bare W(110), reaction MoO2Br2 → MoO2Br2* (between the inhibitors) at a full inhibitor layer of butanethiol (bound by BuSH → C4H9S* + ½ H2; 6.1 per nm²), less one molecule per cell,, 1.48 nm² cell, gas at 10 Pa; transition-state theory on rev-vdW-DF2//r2SCAN+rVV10 (remark: not checked against measurements; from a constrained structure, not a true saddle; other bonds change too; the adsorbed precursor is ionized, so this holds only at about one per cell; the inhibitors move aside, over an unknown barrier; the reference layer relaxed to a lower form; the top may be a constrained point on the way into the layer; with estimated vibrations); base-10 logarithm of the per-site net rate in s⁻¹ at 250 °C, assuming no competing reactions -0.6; base-10 logarithm of the per-site net rate in s⁻¹ at 400 °C, assuming no competing reactions -0.7; base-10 logarithm of the per-site net rate in s⁻¹ at 550 °C, assuming no competing reactions -0.7
pristine Ru(0001), reaction Si(NCO)4 → Si(NCO)3* + NCO* at a full inhibitor layer of (dimethylamino)trimethylsilane (bound by SiMe3(NMe2) → SiC5H14N* + ½ H2; 1.9 per nm²), less one molecule per cell,, 10 Pa gas pressure, 1.57 nm² cell; transition-state theory on r2SCAN+rVV10 (remark: not checked against measurements; an unconfirmed saddle; the product can fall back, so it assumes a further step that takes 1 s; with estimated vibrations); base-10 logarithm of the per-site net rate in s⁻¹ at 150 °C, assuming no competing reactions -11.8; base-10 logarithm of the per-site net rate in s⁻¹ at 250 °C, assuming no competing reactions -9.2; base-10 logarithm of the per-site net rate in s⁻¹ at 350 °C, assuming no competing reactions -7.5
amorphous Si3N4 with 4.3 NH2 and 4.3 NH per nm², reaction [C2H4S2]H* + Ru(EtCp)2 → [C2H4S2]Ru(EtCp)* + EtCpH (Ru(EtCp)2 = bis(ethylcyclopentadienyl)ruthenium) at a full inhibitor layer of 1,2-ethanedithiol (bound by ethanedithiol + NH2* → C2H5S2* + NH3; 3.4 per nm²), less one molecule per cell,, 1.16 nm² cell, gas at 10 Pa; transition-state theory on optB88-vdW//r2SCAN+rVV10 (remark: not checked against measurements; a lower path may exist; its edge-sharing tetrahedra may be unusually reactive; one patch of a glass that a learned potential made; the product can fall back, so it assumes a further step that takes 1 s; the reference layer relaxed to a lower form; the slab has a lower form; with estimated vibrations); base-10 logarithm of the per-site net rate in s⁻¹ at 150 °C, assuming no competing reactions -8.2; base-10 logarithm of the per-site net rate in s⁻¹ at 250 °C, assuming no competing reactions -9.4; base-10 logarithm of the per-site net rate in s⁻¹ at 350 °C, assuming no competing reactions -8.1
amorphous SiO2 surface with an OH density of 4.1 nm⁻² and chemisorbed O-Mo(PhEt)(PhEt·H)* formed when Mo(PhEt)2 reacts at O-H* with H transferred to one ethylbenzene ligand, reaction Mo(PhEt)(PhEt·H)* + H2 → MoH(PhEt)* + PhEt·H2, 10 Pa gas pressure, 1.45 nm² cell; transition-state theory on optB88-vdW//r2SCAN+rVV10 (remark: not checked against measurements; a lower path may exist; one patch of a glass that a learned potential made; the precursor's own reaction is doubtful; the slab has a lower form); base-10 logarithm of the per-site net rate in s⁻¹ at 150 °C, assuming no competing reactions -14.2
monoclinic HfO2(-111) hydroxylated to 2.3 OH/nm² at terminal sites and 2.3 OH/nm² at bridging sites, reaction [C6H6N]* + MoCl5 → Cl* + [C6H6N]MoCl4 at a full inhibitor layer of aniline (bound by aniline + OH* → C6H6N* + H2O; 4.6 per nm²), 10 Pa gas pressure, 1.31 nm² cell; transition-state theory on r2SCAN+rVV10 (remark: not checked against measurements; a higher saddle may lie on the way; an unconfirmed saddle; with estimated vibrations); base-10 logarithm of the per-site net rate in s⁻¹ at 250 °C, assuming no competing reactions -23.1; base-10 logarithm of the per-site net rate in s⁻¹ at 400 °C, assuming no competing reactions -18.2; base-10 logarithm of the per-site net rate in s⁻¹ at 550 °C, assuming no competing reactions -15.0
TiN(111), with a full layer of O in the places of the next N, and H on one O in three, reaction O-H* + HfCl4 → O-HfCl3* + HCl at a full inhibitor layer of 3-hexyne (bound by hexyne + H* → C6H11*; 3.1 per nm²), 1.62 nm² cell, gas at 10 Pa; transition-state theory on rev-vdW-DF2//r2SCAN+rVV10 (remark: not checked against measurements; from a constrained structure, not a true saddle; the separated products may be too high; the true top may be higher; with estimated vibrations); base-10 logarithm of the per-site net rate in s⁻¹ at 150 °C, assuming no competing reactions -17.8; base-10 logarithm of the per-site net rate in s⁻¹ at 250 °C, assuming no competing reactions -14.7; base-10 logarithm of the per-site net rate in s⁻¹ at 350 °C, assuming no competing reactions -12.6
bare (100)-oriented Ge surface reconstructed into a p(2×2) pattern of tilted dimers, reaction PH2(tBu) → PH2* + tBu* (PH2(tBu) = (tert-butyl)phosphine), 10 Pa gas pressure, 1.28 nm² cell; transition-state theory on r2SCAN+rVV10 (remark: this method missed its lab check on sticking probabilities; a higher saddle may lie on the way; a lower path may exist; a structure isn't fully relaxed; an approximate top, which may be no true saddle; the product may have a lower form; with estimated vibrations); base-10 logarithm of the per-site net rate in s⁻¹ at 150 °C, assuming no competing reactions -10.3; base-10 logarithm of the per-site net rate in s⁻¹ at 250 °C, assuming no competing reactions -5.9; base-10 logarithm of the per-site net rate in s⁻¹ at 350 °C, assuming no competing reactions -4.2; base-10 logarithm of the per-site net rate in s⁻¹ at 450 °C, assuming no competing reactions -3.6
amorphous Al2O3 surface bearing 7.2 OH groups per nm², reaction O-H* + SiH4 → O-SiH3* + H2, 10 Pa gas pressure, 1.11 nm² cell; transition-state theory on optB88-vdW//r2SCAN+rVV10 (remark: r2SCAN+rVV10 missed its lab check on sticking probabilities; a higher saddle may lie on the way; an unconfirmed saddle; an upper limit; from a constrained structure, not a true saddle; includes a surface proton's move; one patch of a glass that a learned potential made; other bonds change too; the slab has a lower form); base-10 logarithm of the per-site net rate in s⁻¹ at 150 °C, assuming no competing reactions -3.1; base-10 logarithm of the per-site net rate in s⁻¹ at 250 °C, assuming no competing reactions -2.3; base-10 logarithm of the per-site net rate in s⁻¹ at 350 °C, assuming no competing reactions -1.7; base-10 logarithm of the per-site net rate in s⁻¹ at 450 °C, assuming no competing reactions -1.3
model ruthenium native oxide, disordered RuO2 on Ru(0001), OH density 3.8 per nm², reaction Ru(EtCp)2 → Ru(EtCp)* + EtCp* (Ru(EtCp)2 = bis(ethylcyclopentadienyl)ruthenium), 10 Pa gas pressure, 1.57 nm² cell; transition-state theory on r2SCAN+rVV10 (remark: this method missed its lab check on sticking probabilities; a lower path may exist; one patch of a glass that a learned potential made; the product can fall back, so it assumes a further step that takes 1 s; the saddle covers only part of the step; with estimated vibrations); base-10 logarithm of the per-site net rate in s⁻¹ at 150 °C, assuming no competing reactions -19.8; base-10 logarithm of the per-site net rate in s⁻¹ at 250 °C, assuming no competing reactions -18.2; base-10 logarithm of the per-site net rate in s⁻¹ at 350 °C, assuming no competing reactions -17.7; base-10 logarithm of the per-site net rate in s⁻¹ at 450 °C, assuming no competing reactions -17.3
hydroxylated hexagonal La2O3(0001), with 10.0 OH per nm², reaction [C6H6N]* + MoO2Cl2 → Cl* + [C6H6N]MoO2Cl at a full inhibitor layer of aniline (bound by aniline + OH* → C6H6N* + H2O; 3.3 per nm²), less one molecule per cell,, 1.20 nm² cell, gas at 10 Pa; transition-state theory on r2SCAN+rVV10 (remark: not checked against measurements; from a constrained structure, not a true saddle; the products lie above the transition state; the slab has a lower form; the surface has many forms, and lower ones may exist; with estimated vibrations); base-10 logarithm of the per-site net rate in s⁻¹ at 250 °C, assuming no competing reactions 4.2; base-10 logarithm of the per-site net rate in s⁻¹ at 400 °C, assuming no competing reactions 4.2; base-10 logarithm of the per-site net rate in s⁻¹ at 550 °C, assuming no competing reactions 4.1
Si-OH/Ge-H-terminated Si0.5Ge0.5(100), every dimer having OH on its Si and H on its Ge, on alternate sides of the row, reaction O-[C3H9Si]* + Hf(NMe2)4 → O-Hf(NMe2)3* + [C3H9Si]NMe2 (Hf(NMe2)4 = tetrakis(dimethylamido)hafnium) at a full inhibitor layer of (dimethylamino)trimethylsilane (bound by SiMe3(NMe2) + H* → SiC3H9* + C2H7N; 3.3 per nm²), 10 Pa gas pressure, 1.22 nm² cell; transition-state theory on optB88-vdW//r2SCAN+rVV10 (remark: not checked against measurements; from a constrained structure, not a true saddle; one random arrangement of the alloy; the final products' energy is unknown; with estimated vibrations); base-10 logarithm of the per-site net rate in s⁻¹ at 150 °C, assuming no competing reactions -37.7; base-10 logarithm of the per-site net rate in s⁻¹ at 250 °C, assuming no competing reactions -31.7; base-10 logarithm of the per-site net rate in s⁻¹ at 350 °C, assuming no competing reactions -27.6
amorphous MoO3 slab with a surface OH density of 4.1 per nm², modeling the native oxide on molybdenum, reaction O-H* + MoCl5 → O-MoCl4* + HCl at a full inhibitor layer of acetic acid (bound by AcOH + OH* → C2H3O2* + H2O; 4.1 per nm²), less one molecule per cell,, 10 Pa gas pressure, 1.46 nm² cell; transition-state theory on optB88-vdW//r2SCAN+rVV10 (remark: not checked against measurements; a structure isn't fully relaxed; from a constrained structure, not a true saddle; one patch of a glass that a learned potential made; the products lie above the transition state; the reference layer relaxed to a lower form; with estimated vibrations); base-10 logarithm of the per-site net rate in s⁻¹ at 250 °C, assuming no competing reactions 3.8; base-10 logarithm of the per-site net rate in s⁻¹ at 400 °C, assuming no competing reactions 3.4; base-10 logarithm of the per-site net rate in s⁻¹ at 550 °C, assuming no competing reactions 2.9
amorphous Si2N2O with 1.7 NH2, 3.4 OH and 3.4 NH per nm², reaction N-H* + Ru(EtCp)2 → N-Ru(EtCp)* + EtCpH (Ru(EtCp)2 = bis(ethylcyclopentadienyl)ruthenium) at a full inhibitor layer of (dimethylamino)trimethylsilane (bound by SiMe3(NMe2) + H* → SiC3H9* + C2H7N; 2.5 per nm²), less one molecule per cell,, 1.18 nm² cell, gas at 10 Pa; transition-state theory on ωB97M-V//r2SCAN+rVV10 (remark: not checked against measurements; its edge-sharing tetrahedra may be unusually reactive; one patch of a glass that a learned potential made; the slab has a lower form; with estimated vibrations); base-10 logarithm of the per-site net rate in s⁻¹ at 150 °C, assuming no competing reactions -29.5; base-10 logarithm of the per-site net rate in s⁻¹ at 250 °C, assuming no competing reactions -24.2; base-10 logarithm of the per-site net rate in s⁻¹ at 350 °C, assuming no competing reactions -20.5
bare C54-TiSi2(001) slab, reaction Mo(PhEt)2 → C16H19Mo* + H* (by C-H scission; Mo(PhEt)2 = bis(ethylbenzene)molybdenum), 10 Pa gas pressure, 1.57 nm² cell; transition-state theory on r2SCAN+rVV10 (remark: this method missed its lab check on sticking probabilities; a higher saddle may lie on the way; a structure isn't fully relaxed; assumes that the H is carried off; crowded by its periodic images; the adsorbed molecule has a nearly broken bond; the slab has a lower form); base-10 logarithm of the per-site net rate in s⁻¹ at 150 °C, assuming no competing reactions 4.2; base-10 logarithm of the per-site net rate in s⁻¹ at 250 °C, assuming no competing reactions 4.1; base-10 logarithm of the per-site net rate in s⁻¹ at 350 °C, assuming no competing reactions 4.1; base-10 logarithm of the per-site net rate in s⁻¹ at 450 °C, assuming no competing reactions 4.0
pristine Cu(111), reaction Hf(OiPr)4 → C12H27HfO4* + H* (by C-H scission; Hf(OiPr)4 = tetraisopropoxohafnium) at a full inhibitor layer of acetylacetone (enol) (bound by Hacac → C5H7O2* + ½ H2; 2.7 per nm²), 10 Pa gas pressure, 1.48 nm² cell; transition-state theory on optB88-vdW//r2SCAN+rVV10 (remark: not checked against measurements; a product has no bond to the surface, and might desorb; an unconfirmed saddle; assumes that the H is carried off; the inhibitors move aside, over an unknown barrier; with estimated vibrations); base-10 logarithm of the per-site net rate in s⁻¹ at 150 °C, assuming no competing reactions 0.9; base-10 logarithm of the per-site net rate in s⁻¹ at 250 °C, assuming no competing reactions 0.0; base-10 logarithm of the per-site net rate in s⁻¹ at 350 °C, assuming no competing reactions -0.5
pristine Co(0001), reaction MoO2Cl2 → MoOCl2* + O* at a full inhibitor layer of butylphosphonic acid (bound by BuPO3H2 → PC4H10O3* + ½ H2; 5.4 per nm²), 10 Pa gas pressure, 1.47 nm² cell; transition-state theory on rev-vdW-DF2//r2SCAN+rVV10 (remark: not checked against measurements; a higher saddle may lie on the way; an unconfirmed saddle; the inhibitors move aside, over an unknown barrier; the product can fall back, so it assumes a further step that takes 1 s; the top may be a constrained point on the way into the layer; with estimated vibrations); base-10 logarithm of the per-site net rate in s⁻¹ at 250 °C, assuming no competing reactions -40.1; base-10 logarithm of the per-site net rate in s⁻¹ at 400 °C, assuming no competing reactions -31.2; base-10 logarithm of the per-site net rate in s⁻¹ at 550 °C, assuming no competing reactions -25.7
wurtzite-structure (B4) CoO(0001) with 5.7 bridging OH per nm², standing in for the native oxide of cobalt, reaction [C6H6N]* + Ru(tmm)(CO)3 → [C6H6N]Ru(tmm)(CO)2* + CO (Ru(tmm)(CO)3 = tricarbonyl(trimethylenemethane)ruthenium) at a full inhibitor layer of aniline (bound by aniline + OH* → C6H6N* + H2O; 3.6 per nm²), 10 Pa gas pressure, 1.40 nm² cell; transition-state theory on rev-vdW-DF2//r2SCAN+rVV10 (remark: not checked against measurements; from a constrained structure, not a true saddle; the final products' energy is unknown; this method nearly closes the oxide's gap; with estimated vibrations); base-10 logarithm of the per-site net rate in s⁻¹ at 150 °C, assuming no competing reactions -46.1; base-10 logarithm of the per-site net rate in s⁻¹ at 250 °C, assuming no competing reactions -37.4; base-10 logarithm of the per-site net rate in s⁻¹ at 350 °C, assuming no competing reactions -31.5
fully H-covered 4H-SiC(0001) with one adatom on each top Si site, reaction Si-H* + MoF6 → Si-F* + MoHF5, 10 Pa gas pressure, 0.98 nm² cell; transition-state theory on r2SCAN+rVV10 (remark: this method missed its lab check on sticking probabilities; an electron probably moves on adsorption; on the hexagonally stacked one of this polytype's two terraces); base-10 logarithm of the per-site net rate in s⁻¹ at 150 °C, assuming no competing reactions -13.3; base-10 logarithm of the per-site net rate in s⁻¹ at 250 °C, assuming no competing reactions -10.8; base-10 logarithm of the per-site net rate in s⁻¹ at 350 °C, assuming no competing reactions -9.0; base-10 logarithm of the per-site net rate in s⁻¹ at 450 °C, assuming no competing reactions -7.7
pristine Mo(110), reaction MoO2Cl2 → MoOCl2* + O* at a full inhibitor layer of CF3C2H4SH (bound by CF3C2H4SH → C3H4SF3* + ½ H2; 5.9 per nm²), less one molecule per cell,, 10 Pa gas pressure, 1.54 nm² cell; transition-state theory on rev-vdW-DF2//r2SCAN+rVV10 (remark: not checked against measurements; from a constrained structure, not a true saddle; other bonds change too; the inhibitors move aside, over an unknown barrier; the reference layer relaxed to a lower form; the top may be a constrained point on the way into the layer; with estimated vibrations); base-10 logarithm of the per-site net rate in s⁻¹ at 250 °C, assuming no competing reactions -8.7; base-10 logarithm of the per-site net rate in s⁻¹ at 400 °C, assuming no competing reactions -6.9; base-10 logarithm of the per-site net rate in s⁻¹ at 550 °C, assuming no competing reactions -5.6
pristine Pt(111), reaction Ru(acac)3 → C15H20O6Ru* + H* (by C-H scission; Ru(acac)3 = tris(acetylacetonato)ruthenium), 10 Pa gas pressure, 1.67 nm² cell; transition-state theory on optB88-vdW//r2SCAN+rVV10 (remark: r2SCAN+rVV10 missed its lab check on sticking probabilities; assumes that the H is carried off; its electronic state is in doubt; the adsorbed molecule has a nearly broken bond); base-10 logarithm of the per-site net rate in s⁻¹ at 150 °C, assuming no competing reactions -3.6; base-10 logarithm of the per-site net rate in s⁻¹ at 250 °C, assuming no competing reactions -0.7; base-10 logarithm of the per-site net rate in s⁻¹ at 350 °C, assuming no competing reactions 1.3; base-10 logarithm of the per-site net rate in s⁻¹ at 450 °C, assuming no competing reactions 1.8
Cl-passivated Si(100)-2×1 with each dimer atom bonded to one Cl, reaction Cl* + HfCp(NMe2)3 → NMe2* + Hf(C5H5)Cl(NMe2)2 (HfCp(NMe2)3 = (cyclopentadienyl)tris(dimethylamido)hafnium), 10 Pa gas pressure, 1.18 nm² cell; transition-state theory on rev-vdW-DF2//r2SCAN+rVV10 (remark: this method missed its lab check on sticking probabilities; a lower path may exist; an electron probably moves on adsorption); base-10 logarithm of the per-site net rate in s⁻¹ at 150 °C, assuming no competing reactions -13.6; base-10 logarithm of the per-site net rate in s⁻¹ at 250 °C, assuming no competing reactions -11.7; base-10 logarithm of the per-site net rate in s⁻¹ at 350 °C, assuming no competing reactions -10.5; base-10 logarithm of the per-site net rate in s⁻¹ at 450 °C, assuming no competing reactions -9.8